DFT results

Task: estimate the RPBE result for LaNb₂Ge₂ (space group I4/mmm) (remark: −0.97 eV on another face).
Answer: adsorption energy of N by RPBE -1.17 eV

Task: estimate the DFT (r2SCAN) result for the (001) surface of SrZr2Rh3 (space group P4/mmm).
Answer: work function 1.97 eV

Q: What does DFT (r2SCAN) give for Y₂Cu₃Si (space group P2₁/m)?
A: The shear modulus is 36 GPa and the Young's modulus is 96 GPa.

Task: estimate the DFT (r2SCAN) result for the (10-3) surface of Rh7In3 (space group P21/m).
Answer: surface energy 1.61 J/m²

Task: estimate the DFT (r2SCAN) result for the YPd₄Si₂ (311) surface (space group P4₂/mnm).
Answer: surface energy 1.58 J/m²

Q: What does DFT (r2SCAN) give for a Ni interstitial (Niᵢ) in HfNbO₄ (space group I4₁md)?
A: The binding energy of one added Ni atom is -2.51 eV, the volume that one added Ni atom takes up is 6.2 Å³ and the change of the cell's net moment with one Ni atom added is 0.00 μB.

Task: estimate the DFT (r2SCAN) result for the BaAu₂Zn₃ (101) surface (space group C2/m).
Answer: work function 3.30 eV

Task: estimate the r2SCAN+rVV10 result for Y₁₂Si₅S₂₈ (space group P1).
Answer: volume 20.9 Å³ per atom

Q: What does DFT (r2SCAN) give for the PrRhIn₂ (112) surface (space group Cmcm)?
A: The work function is 3.89 eV.

Task: estimate the DFT-PBEsol result for Nb₃AlC (space group Cmcm).
Answer: volume 14.8 Å³ per atom

Q: What does DFT-PBEsol give for Ti₅N₂ (space group C2/c)?
A: The bulk modulus is 184 GPa.

Task: estimate the DFT (r2SCAN) result for ScZr₂Co (space group Pnma).
Answer: formation energy -0.12 eV per atom

Task: estimate the DFT-PBEsol result for the ThOs₂Ge₂ (105) surface (space group I4/mmm).
Answer: surface energy 1.64 J/m²

Q: What does DFT (r2SCAN) give for the Co₅Al₄Ge (110) surface (space group P4/mmm)?
A: The surface energy is 1.87 J/m².

Q: What does hybrid DFT (HSE06) give for Pb₄TiO₁₀ (space group P1̄)?
A: The magnetic moment is 0.00 μB per atom.

Task: estimate the DFT (r2SCAN) result for δ′-Ti2N (space group I41/amd).
Answer: density 4.83 g/cm³, energy above competing phases 16 meV/atom, cohesive energy 6.16 eV/atom and states at Fermi level 0.41 per eV per atom
As measured, Ti2N (P42/mnm) has a density of 4.91 g/cm³ (X-ray density).